crystal, case, theory, substitution energy [eV]
orthorhombic yttrium orthoaluminate, "point defect Pb_{Y}, 1/8 substitution", MACE-MPA-0 (machine-learned potential), 7.2